Ru(0001) (clean surface), bis(tert-butylimido)bis(dimethylamido)molybdenum adsorbed, 1.57 nm² cell / r2SCAN+rVV10 / shortest distance from the molecule's N to the surface's Ru: 2.13 Å / shortest distance from the molecule's Mo to the surface's Ru: 2.86 Å / elongation of the molecule's most stretched Mo-N bond on adsorption: 6 % / net Bader charge of the adsorbed molecule: -0.20 e